Calculated properties

We ran LDA on monoclinic (P21/c) Hf0.5Zr0.5O2 with W on 12.5% of the cation sites and compensating vacancies on 6.25% of the cation sites (stress-free, one quasi-random Zr14Hf12W4O64 cell) (remark: not checked against measurements; the polar phase is strongly distorted) and found that its energy referenced to the polar Pca21 structure is -77.3 meV per formula unit.
We ran harmonic transition-state theory on optB88-vdW//rev-vdW-DF2 on the surface reaction HCN_ads → CH_ads + N_ads on single-crystal Cu(111) (remark: the same calculation in rev-vdW-DF2 missed its lab check on barriers) and found that its log₁₀ of the forward rate constant k_f (s⁻¹) at 200 °C is -14.0, its log₁₀ of the forward rate constant k_f (s⁻¹) at 300 °C is -9.7, its log₁₀ of the forward rate constant k_f (s⁻¹) at 400 °C is -6.7, its log10 of the site-normalized backward rate constant in s⁻¹ at unit coverages, 300 °C is 7.9 and its log10 of the reaction probability per incident gas molecule at 300 °C is -21.7.
When the Σ17 (223)[1-10] symmetric tilt boundary of a rock-salt TiC bicrystal is calculated with r²SCAN (remark: a lower structure may exist), the radius of the largest interstitial hole, to the nearest nucleus is 1.96 Å.
We ran HISS on low-density amorphous InGaZnO4 (mass density 4.75 g/cm³) containing an O_i defect (at a site where it rests at charge 0 as a peroxide ion, with O bonded to Zn at 1.96 Å, Ga at 2.13 Å, and O bonded to Zn at 2.02 Å, In at 2.16 Å, Fermi level at the conduction band minimum, against ½O2) (remark: a learned potential made the glass; not checked against measurements, and a related check on crystals missed; a single hole may be bound too weakly; one site in one model) and found that its formation energy at charge -1 is -0.43 eV.
We ran PBEsol on HSE06 geometries on a C-for-O substitution complexed with a vacancy on the O sublattice in ordered Hf0.5Zr0.5O2 (space group Pc, No. 7) (polar orthorhombic phase, Hf and Zr in alternate (001) planes, charge +1, spin 1/2, on the O site with 2 Hf and 2 Zr at a mean 2.19 Å and the O site with 2 Hf and 2 Zr at a mean 2.19 Å, about C1 symmetry, nucleus: Hf with 7 O at 2.03 to 2.26 Å, 4.45 Å from the atom with the most spin) (remark: this charge is never the stable one) and found that its N↑ − N↓ in the atom's Voronoi cell is 0.008 electrons.
We ran HSE06 (partly with r2SCAN force constants) + T-matrix and Boltzmann transport on a Br-for-N substitution in 2H-aluminum nitride (1E20 defects/cc, defect charge +2, free-carrier scattering off) (remark: the same calculation in r2SCAN missed its lab check on dopants that give free carriers; the defect's scattering is probably a little low) and found that its 300 K lattice thermal conductivity k_⊥c is 125 W/mK and its c-axis lattice thermal conductivity κ_L at 300 K is 124 W/mK.
When the reaction RhF2* + H* → RhF* + HF* on Rh(111) is calculated with RPBE//rev-vdW-DF2 (remark: the saddle is only one stage's, and another may be higher; DFT didn't follow the whole path), the transition-state energy relative to the separately adsorbed reactants is 0.84 eV.
We ran transition-state theory on optB88-vdW//r2SCAN+rVV10 on the reaction [C4H7O2]* + MoCl5 → Cl* + [C4H7O2]MoCl4* at a full inhibitor layer of butanoic acid (bound by nPrCOOH + OH* → C4H7O2* + H2O; 4.5 per nm²) on amorphous Al2O3 surface with an OH density of 7.2 nm⁻² (supercell area 1.11 nm², p_gas = 10 Pa) (remark: not checked against measurements; from a constrained structure, not a true saddle; in the adsorbed product the ligand only bridges to the surface; one patch of a glass that a learned potential made; the constraint may raise the top; the product can fall back, so it assumes a further step that takes 1 s; the slab has a lower form; with estimated vibrations) and found that its log₁₀ of the net reaction rate per surface site (s⁻¹) at 250 °C, side reactions ignored is -8.2, its log₁₀ of the net reaction rate per surface site (s⁻¹) at 400 °C, side reactions ignored is -9.9 and its log₁₀ of the net reaction rate per surface site (s⁻¹) at 550 °C, side reactions ignored is -10.9.
When a Zn-for-Si substitution in zinc-blende silicon carbide (charge state 0, 2 unpaired spins, defect concentration 1e20 cm⁻³) is calculated with HSE06 (partly with r2SCAN force constants) + T-matrix and Boltzmann transport (remark: the same calculation in r2SCAN missed its lab check; leaves out scattering by the defect's spin or reorientation; may not be converged in the phonon mesh; rough, as its spin state depends on the k-points), the lattice thermal conductivity at 300 K with defect scattering from the mass difference only is 299 W/mK and the lattice thermal conductivity at 300 K with defect scattering from force-constant changes only is 217 W/mK.
We ran LAK on r2SCAN geometries on an O atom (bonded to 1 In and 3 Zn; 3.00 Å from the defect) at interstitial H (charge +1; as a hydroxyl; nearest metals Zn at 2.2 Å, Zn at 2.6 Å, In at 2.6 Å, In at 2.7 Å and In at 2.8 Å) in In-Ga-Zn oxide (amorphous, 4:2:3 metal atomic ratio) (remark: such values missed their lab check; a learned potential made the glass) and found that its ¹⁷O quadrupole coupling constant (C_Q) is 2.19 MHz.
We ran B2GP-PLYP-D3(BJ)//ωB97X-D3(BJ) on the gas-phase dissociative ionization e⁻ + MoH2Cl2 → MoH2Cl⁺ (rearranged) + Cl + 2 e⁻ (remark: not checked against measurements) and found that its reaction threshold energy from thermochemistry at 0 K is 12.02 eV.
When an initially bare α-MoO3(010) slab carrying 0.8 adsorbed HF per nm² (1.29 nm² supercell) is calculated with r2SCAN+rVV10 (remark: the slab may be too thin), the modification-induced vacuum level shift, measured against the potential deep inside the slab is -0.02 eV.
We ran PBEsol ΔSCF on r2SCAN+rVV10 geometries on a surface Ru atom (bonded to 6 Al and 4 Ru, and to N of the adsorbate; 0.2 Å above the adsorbate-free surface's top heavy atom) beside intact adsorbed SiMe3(NMe2) on clean RuAl(110) (coverage = 1.00/nm2) (remark: its lab check passed, but had no case like this; its calibration, in a metal, may not carry over) and found that its Ru 3d5/2 binding energy (referenced to the Fermi level, calibrated to one measured line) is 278.84 eV.
When the gas-phase ion-pair formation e⁻ + AlMe3(SMe2) → AlMe3⁻ + Me2S⁺ + e⁻ is calculated with CCSD(T)//ωB97X-D3(BJ) (remark: not checked against measurements), the reaction threshold energy from thermochemistry at 0 K is 9.41 eV.
We ran r2SCAN+rVV10 on TiO2 (anatase) with mixed substitutional and interstitial Sc doping (3 in place of Ti and 1 interstitial per 16 f.u.) (stress-free P1 structure, lowest-energy arrangement identified, parent anatase axes, a ≤ b) (remark: not checked against measurements) and found that its length of lattice vector a is 3.836 Å, its length of lattice vector b is 3.909 Å, its lattice constant c is 9.550 Å, its formula unit volume V_fu is 35.80 Å³ and its largest departure of a unit-cell angle from 90° is 0.1 °.
We ran PBE0-D3(BJ) on the gas-phase reaction Ga(NMe2)3 + H2S → Ga(NMe2)2(SH) + HNMe2 (remark: not checked against measurements) and found that its ΔH_298K for the reaction is -62.0 kJ mol⁻¹ and its reaction entropy change at 298 K, 1 bar is 35 J/(mol K).
When rock-salt GaN with 6.25% Zr substitution and 2.08% compensating cation vacancies (both per cation site) (stress-free, Ga44Zr3N48 SQS supercell, one configuration) is calculated with r²SCAN (remark: not checked against measurements), the unit-cell dimension a is 4.252 Å.
We ran CCSD(T)//ωB97X-D3(BJ) on the gas-phase EI fragmentation pathway GaCl2(NH2) + e⁻ → [GaCl2]⁺ + NH2 + 2e⁻ (remark: not checked against measurements) and found that its reaction threshold energy from thermochemistry at 0 K is 11.90 eV.
We ran PBE0-D3(BJ)//ωB97X-D3(BJ) on the gas-phase dissociation AlMe2(NMe3) → AlMe2 + NMe3 (remark: not checked against measurements) and found that its dissociation energy at 0 K is 0.99 eV.
We ran r²SCAN on Ta (tantalum) (space group Im-3m, No. 229) (under [100] uniaxial tensile stress) and found that its volumetric strain at a tensile strain of 15% is 3.9 %, its volumetric strain at a tensile strain of 16.4% is 4.2 %, its volumetric strain at a tensile strain of 17.5% is 4.4 %, its volumetric strain at a tensile strain of 18.1% is 4.4 %, its volumetric strain at a tensile strain of 18.8% is 4.4 % and its volumetric strain at a tensile strain of 20% is 4.5 %.
We ran PBE0-D3(BJ) on the gas-phase reaction [Mo(OMe)5]2 → 2 Mo(OMe)5 (remark: not checked against measurements; a ground state's spin is unsure) and found that its dissociation enthalpy at 298 K is 111.2 kJ mol⁻¹ and its reaction entropy change at 298 K, 1 bar is 256 J/(mol K).
We ran rev-vdW-DF2 on the band of the symmetric Ru-C stretch of CH3 bonded to three Ru (mixed with the skeletal bend at Ru bonded to C and 9 Ru; one mode per cell) at the reacting site before the step Me* + H* → CH4 (earlier: CH4 dissociates at a bond to H) on bare Ru(0001) (1.0 nm² cell) (remark: not checked against measurements) and found that its out-of-plane IR intensity per cell is 0.2 km/mol.
When a recoiling Si atom in Si (space group Fd-3m) (bonded to 4 Si, 144-atom cell at 0 K, kicked about 3° off [110], 37° from pointing at a bonded neighbour, on a line that passes 0.2 Å from the Si atom 3.8 Å ahead, one trajectory after a recoil of 14.3 eV) is calculated with RPBE on r2SCAN geometries (remark: not checked against measurements), the trajectory maximum of E_pot − E_pot(perfect crystal) is 11.12 eV.
When an In atom (bonded to 5 O; to 6 O without the defect; 3.65 Å from the defect) at an O vacancy holding two H (charge 0; as two H on metals; the missing O was bonded to 4 In; nearest metals In at 1.9 Å, In at 2.2 Å, In at 2.4 Å, In at 2.4 Å and Ga at 3.4 Å) in amorphous In-Ga-Zn oxide (In:Ga:Zn = 3:1:2) is calculated with r²SCAN (remark: such values missed their lab check, which had only other elements; a learned potential made the glass), the ¹¹⁵In quadrupolar coupling constant C_Q is 107 MHz and the EFG tensor asymmetry is 0.63.